Calculated properties

r2SCAN+rVV10 gives Sb substituting for Se in WVSe2Te2 in P-6m2 (1 in 8) a density of electronic states g(E) within roughly 0.4 eV on either side of the Fermi level of 0.275 states/eV per atom, a spin polarization near E$_{F}$ of -10.02 %, a net spin magnetization integrated over the cell of 3.894 μ_B and a largest atomic spin magnetic moment of 1.114 μ_B.
PBE predicts that WMo$_{2}$Si$_{6}$(001) in C222 (thickness t = 19.9 Å) has an average nearest-neighbor distance of 2.535 angstrom, a film thickness (nucleus to nucleus) of 17.75 angstrom and a minimum atomic pair distance r$_{min}$ of 2.440 angstrom.
r2SCAN+D4+SOC gives Sr$_{2}$Cu$_{6}$P$_{5}$(101) in I4/mmm (thickness t = 4.1 Å) a calculated band gap of 0.00 eV.
vdW-DF2 gives TiVO$_{4}$(010) in Cmmm (thickness t = 6.6 Å) a largest atomic spin magnetic moment of 0.991 μ_B.
HSE06@PBE predicts that an antimony substitutional on bismuth (site 2 of 2) in Na$_{2}$AgBi$_{3}$S$_{6}$ in P$\bar{1}$ (substituted fraction x = 1/6) has a calculated width of the largest electronic gap close to E$_{F}$ of 1.584 eV and a calculated E$_{LUMO}$ − E$_{HOMO}$ of 1.584 eV.
PET-OMAD-S (machine-learned potential) predicts that Si substituting for B in BAl3P2As2 in P3m1 (1 in 4) has a ΔE$_{sub}$ of -1.02 eV.
PBEsol gives a sheet of MnGeCl6 in R3 (2 layers) an ionization potential (IP) of 6.19 eV.
PBE predicts that AuPS$_{4}$ in I$\bar{4}$ has a cell parameter a of 6.575 angstrom, a cell length c of 6.661 angstrom, a theoretical density of 4.109 g/cm^3, an average nearest-neighbor distance of 2.127 angstrom and a minimum atomic pair distance r$_{min}$ of 2.070 angstrom.
PBEsol predicts that α-Sr$_{2}$VO$_{4}$(001) (thickness t = 12.8 Å) has a net spin moment of 0.11 Bohr magnetons per atom.
PET-MAD-S 1.6 (machine-learned potential) predicts that Au$_{8}$Pd$_{4}$In$_{3}$Bi in I4/mmm has a compression modulus of 115 GPa.
When S (Fddd) is measured, the Young's modulus is 19.4 GPa. When S (amorphous, glassy) is measured, the shear modulus is 2.1 GPa (273 K) and the Poisson's ratio is 0.379 (273 K). PBE+D3(BJ) gives sulphur (S) in P3$_{2}$21 a G$_{Hill}$ of 9.25 GPa, an E$_{VRH}$ of 23.29 GPa and an isotropic Poisson ratio (VRH) of 0.259.
PBEsol gives Zr$_{2}$Ni$_{2}$In(100) in P4/mbm (thickness t = 3.6 Å) an average nearest-neighbor distance of 2.516 angstrom, a film thickness (nucleus to nucleus) of 1.986 angstrom and a minimum atomic pair distance r$_{min}$ of 2.471 angstrom.